DFT results

WC predicts that P substituting for N (next to 2 Al and 2 Sc) in Sc5Al3N8 [P-4] (1 in 16) (remark: doubtful: it includes the strain energy of another functional's geometry) has an energy of substitution of 3.18 eV. SOGGA11 predicts that P_{C} (site 1 of 2) in Nb2VCN2 [No. 6] (1 out of 4) (remark: doubtful: it includes the strain energy of another functional's geometry) has an energy of substitution of 0.83 eV. r2SCAN+SOC gives Zr substituting for Ta in TaCo2Cu [P4/mmm] (1 in 8) an energy of substitution of -0.20 eV. PBEsol gives BaBi5 [No. 71] (remark: doubtful: it relaxed to a cell whose proportions differ from the given one's by over 8%) a mean atomic volume of 33.3 Å^3/atom.